At the r²SCAN level, Pt6Ge2Si [P-6] shows a volume of 15 Å³ per atom.
According to r2SCAN+rVV10, GaAlNSb [R3m] has a volume of 19 Å³ per atom.
According to PET-MAD-S 1.6 (machine-learned potential), WGe2SiO8 [Cmm2] has a volume of 10 Å³ per atom.
According to rev-vdW-DF2, W2Ti2SeSTe6 [Pm] ((001) in-plane biaxial strain of -0.75%) has a volume of 25 Å³ per atom.
At the GGA-PBEsol level, cubic perovskite SrHfO3 (external pressure of 2 GPa) shows a volume of 14 Å³ per atom.
At the PET-MAD-S 1.6 (machine-learned potential) level, HfTi3O8 [C222] (external pressure of 12 GPa) shows a volume of 11 Å³ per atom.
At the GGA-PBEsol level, Co3Rh [P-6m2] shows a volume of 11 Å³ per atom.
According to PET-OMat-S (machine-learned potential), MgCdZn2S4 [P3m1] (P3m1 configuration, 20% heteroatomic pairs) has a volume of 22 Å³ per atom.
According to PET-OMAD-S (machine-learned potential), WMoGeSi3 [Amm2] (-0.75% axial strain in the [001] direction) has a volume of 14 Å³ per atom.
At the GGA-PBEsol level, AuTlSe2 [I-4m2] shows a volume of 24 Å³ per atom.
At the SevenNet-l3i5 (machine-learned potential) level, CeHf3Si4 [Pm] (+1% uniaxial strain along [100]) shows a volume of 19 Å³ per atom.
According to GGA-PBEsol, AgCuIn [I4mm] has a volume of 16 Å³ per atom.
According to GGA-PBEsol, HfTaO4 [I-4m2] (external pressure of 12 GPa) has a volume of 12 Å³ per atom.
At the PET-OMat-S (machine-learned potential) level, InAlPAs [Pmm2] ((001) in-plane biaxial strain of +3%) shows a volume of 26 Å³ per atom.
According to DFT-LDA, Si7C3Ge4 [Imm2] (at 10 GPa) has a volume of 14 Å³ per atom.
At the GFN1-xTB (tight binding) level, GeSi4C5 [P3m1] ((0001) in-plane biaxial strain of -0.5%) shows a volume of 11 Å³ per atom.